First-principles data

formula, symmetry, system, method, remark, result
InGa2AlO6, R-3, under an applied pressure of 10 GPa, GGA-PBEsol, without LO-TO splitting, highest-frequency Γ mode without LO–TO splitting 726 cm-1
TiAg, Pmma, (010)-plane biaxial strain: -2.4%, HSE03, -, mean density of states in a window of roughly ±0.2 eV centred on EF 0.592 states/eV per atom; electron spin polarization in an energy window around EF -10.40 %; largest atomic spin magnetic moment 1.246 μB; avg. in-plane stress (+ = tension) -4.597 GPa
Hf2SnSTe4Se, P1, -, rev-vdW-DF2, doubtful: it includes the strain energy of another functional's geometry, enthalpy of formation -0.76 eV per atom
CsK3SSe, R3m, -, r²SCAN, -, average high-frequency dielectric constant 3.098; polarization-averaged long-wavelength refractive index 1.760; refractive index difference ne − no -0.008
Be2Sn2P3As, C2, "+2.4% biaxial strain in the (001) plane, other dimensions held", DD-r2SCANH, -, calculated lowest direct band-gap energy E_dir 1.752 eV
GeAs2, Pa-3, on the lattice of SiAs2, HSE, -, mean density of states in a window of roughly ±0.4 eV centred on EF 0.199 states/eV per atom
Ga4In2PSb5, P3m1, -1.2% biaxial strain in the (11-20) plane, GGA-PBEsol, -, strain energy Es 2.603 meV per atom; avg. in-plane stress (+ = tension) -1.192 GPa
ZnIn2Se4, P-42m, -, GGA-PBEsol, -, θD from elastic constants 214.0 K